formula; system; functional; remark; result
SiO2/Si(001) stack under +1.5% biaxial strain (tensile); "Si atom (bonded to 3 Si at 2.41 to 2.52 Å; 1.8 Å from the defect's centre; 8.4 Å into the Si from the interface) at a Si vacancy (charge -1; spin moment 1 μB; 7.6 Å into the Si from the interface) in a stack"; PBEsol ΔSCF on HSE06 geometries; "atoms' shifts narrowly missed their lab check; one small model of the interface; the frozen core made Si's shifts 12% too large in test molecules"; "Si 2p ΔBE (initial-state part, ref. mean BE inside the Si without the defect) 0.40 eV; final-state contribution to the Si 2p core-level shift relative to the mean line inside defect-free Si -0.33 eV"
pseudomorphic Si0.5Ge0.5 on Si(001); "Si atom (bonded to 2 Si at 2.37 to 2.50 Å and 1 Ge at 2.42 Å; 2.0 Å from the defect's centre; 2.1 Å into the Si0.5Ge0.5 from the interface) at a Ge vacancy (charge -1; spin moment 1 μB; 3.5 Å into the Si0.5Ge0.5 from the interface) in a stack"; PBEsol ΔSCF on HSE06 geometries; "atoms' shifts narrowly missed their lab check; one small model of the interface; the frozen core made Si's shifts 12% too large in test molecules"; initial-state part of ΔEB(Si 2p) w.r.t. the mean EB of interior sites in Si0.5Ge0.5 with the defect absent 0.20 eV
SiO2/4H-SiC (polar faces); "Si atom (bonded to 4 C at 1.84 to 1.88 Å; bonded to the added C; 5.8 Å into the 4H-SiC from the interface at the Si face (0001) of 4H-SiC) at interstitial C (charge +1; spin moment 1 μB; 6.8 Å into the 4H-SiC from the interface at the Si face (0001) of 4H-SiC) in a stack"; PBEsol ΔSCF on HSE06 geometries; "atoms' shifts narrowly missed their lab check; one small model of the interface; the frozen core made Si's shifts 12% too large in test molecules"; "initial-state component of the Si 2p binding-energy shift, referenced to the average peak position inside pristine 4H-SiC 0.51 eV; core-hole screening component of the silicon 2p XPS shift from the mean peak position inside the 4H-SiC without the defect -0.09 eV"